{"formula": "CdBe4Te5", "sg": "I-4", "case": "temperature: 900, bands: hse06, doping: 19", "xc": "r2SCAN's bands fitted to HSE06's (with spin-orbit coupling)", "band gap of the bands used, in HSE06 with spin-orbit coupling, negative for an overlap [eV]": 2.54}
{"formula": "Cd2MgS3", "sg": "Cmc21, #36", "xc": "r2SCAN's bands fitted to HSE06's (with spin-orbit coupling)", "band gap of the bands used, in HSE06 with spin-orbit coupling, negative for an overlap [eV]": 2.92}
{"formula": "ordered PbSe0.5S0.5", "sg": "R-3m, #166", "case": "temperature: 900, bands: hse06, doping: 19", "xc": "r2SCAN's bands fitted to HSE06's (with spin-orbit coupling)", "band gap of the bands used, in HSE06 with spin-orbit coupling, negative for an overlap [eV]": 0.24}
{"formula": "WNa6P4", "sg": "P63mc, #186", "case": "temperature: 600, bands: hse06, doping: 19", "xc": "r2SCAN's bands fitted to HSE06's (with spin-orbit coupling)", "band gap of the bands used, in HSE06 with spin-orbit coupling, negative for an overlap [eV]": 1.80}
{"formula": "rutile tin(IV) oxide", "sg": "P42/mnm, #136", "xc": "r2SCAN's bands fitted to HSE06's (with spin-orbit coupling)", "band gap of the bands used, in HSE06 with spin-orbit coupling, negative for an overlap [eV]": 2.86}
{"formula": "Cu2ZnSiTe2Se2", "sg": "C2", "case": "temperature: 600, bands: hse06, doping: 19", "xc": "r2SCAN's bands fitted to HSE06's (with spin-orbit coupling)", "band gap of the bands used, in HSE06 with spin-orbit coupling, negative for an overlap [eV]": 1.24}
{"formula": "Sb2Te2S", "sg": "R-3m, #166", "case": "temperature: 600, bands: hse06, doping: 19", "xc": "r2SCAN's bands fitted to HSE06's (with spin-orbit coupling)", "band gap of the bands used, in HSE06 with spin-orbit coupling, negative for an overlap [eV]": 0.27}
{"formula": "Zn2MgP2", "sg": "P-3m1, #164", "case": "temperature: 900, bands: hse06, doping: 21", "xc": "r2SCAN's bands fitted to HSE06's (with spin-orbit coupling)", "band gap of the bands used, in HSE06 with spin-orbit coupling, negative for an overlap [eV]": 1.22}